At the r²SCAN level, trigonal Cr₂Cd₂C (#164) shows an enthalpy of formation of 0.04 eV atom⁻¹.
According to r2SCAN+rVV10, monoclinic PbAu₂O₄ (#11) (NM calculation) has a crystallographic density Dx of 9.03 g/cm³ and an energy of cohesion of 3.65 eV atom⁻¹.
At the r²SCAN level, Ca3Ti3Cu4 (Imma) shows an enthalpy of formation of -0.09 eV atom⁻¹.
At the r²SCAN level, PbO2 (Fm-3m) shows a bulk modulus B0 of 162 GPa. Experiment gives it a bulk modulus of 181 GPa (CaF2 type).